First-principles data

At the GGA-PBEsol level, hexagonal MnSr3N3 (space group P6_3/m) shows a calculated VBM–CBM gap of 0.00 eV.
According to HSE, monoclinic Ni4W3NbGe4 (space group Pm) has a calculated VBM–CBM gap of 0.00 eV.